Calculated properties

Zn4Be3S6Se in R3m | r²SCAN | volume per atom 18 A^3/atom
Ag-Pd-Al compound AgPd7Al8 in Cm | r²SCAN | volume per atom 16 A^3/atom
hafnium zirconium silicide (HfZr3Si8) in Cm, ordered variant in Cm | r²SCAN | volume per atom 17 A^3/atom
magnesium silver tin telluride (MgAg2SnTe4) in Aem2 | HSE06 | volume per atom 34 A^3/atom
LaAuZn2Si in Imm2 | r²SCAN | volume per atom 19 A^3/atom
Zr6CN4O in C2, -3% biaxial strain in the (001) plane | GGA-PBEsol | volume per atom 12 A^3/atom
Rh-Pd-In compound RhPdIn2 in P4/mmm, initialized in form 1 of P4/mmm | HSE06 | volume per atom 17 A^3/atom
niobium phosphide (Nb4P5) in I4/m, -0.5% (001) biaxial strain | PET-OMat-S (machine-learned potential) | volume per atom 17 A^3/atom